DFT results

Q: What does PET-OMAD-S (machine-learned potential) give for a neutral molybdenum antisite on the hafnium site in HfTiMoCu (P4mm, #99) (32-atom host supercell, chemical potentials taken from the elemental phases)?
A: The formation energy is 0.58 eV.

Task: estimate the r2SCAN result for the (10-10) surface plane of Hf6AlAs2 (P-62m, #189) (6.3-Å-thick slab).
Answer: mean distance to the nearest neighbour 2.729 Å, distance between the film's outermost nuclei 4.534 Å and shortest distance between two atoms 2.683 Å

Q: What does PBEsol give for the (010) surface plane of ordered Mg0.2Cd0.2Hg0.6Te (Imm2, #44) (9.2-Å-thick slab)?
A: The electron affinity is 4.19 eV.

Task: estimate the r2SCAN result for the (100) surface of SrTiIr (P4/nmm) (4.3 Å film).
Answer: surface energy 1.10 J/m²

Q: What does r2SCAN give for the (010) surface plane of laurionite-type HPbOI (4.2-Å-thick slab)?
A: The electron affinity is 2.54 eV.

Q: What does TM give for a neutral antimony antisite on the gallium site (site 4 of 7) in Ga7P6Sb (R3m, #160) (42-atom host supercell, chemical potentials taken from the elemental phases) (remark: doubtful: it includes the strain energy of another functional's geometry)?
A: The formation energy is 2.75 eV.

Q: What does HSE06 give for HfGe2SiO8 (Pm, #6)?
A: The theoretical widest gap near the Fermi level is 3.643 eV and the theoretical gap between filled and empty levels is 3.643 eV.

Q: What does r2SCAN give for cadmium substituting for titanium in L12 TiAl3 (Pm-3m, #221) (x_Cd = 25%)?
A: The density of states within about 0.4 eV of the Fermi level is 0.443 states/eV per atom.

Q: What does r2SCAN+D3(BJ) give for P substituting for S (site 2 of 2) in In5GaSe4S2 (P3m1) (1 in 6)?
A: The substitution energy is 2.08 eV.

Task: estimate the r2SCAN result for the (10-11) surface plane of MgNi6Ge6 (P6/mmm, #191) (3.8-Å-thick slab).
Answer: density of states within about 0.2 eV of the Fermi level 0.563 states/eV per atom

Q: What does HSE12 give for the (11-20) surface plane of BeCd3S2Te2 (R3m, #160) (6.3-Å-thick slab)?
A: The electron affinity is 3.48 eV.

Q: What does r2SCAN+rVV10 give for nitrogen substituting for phosphorus in LiMnPO5 (P-1, #2) (on 1 of 4 sublattice sites)?
A: The theoretical widest gap near the Fermi level is 1.273 eV and the theoretical gap between filled and empty levels is 1.273 eV.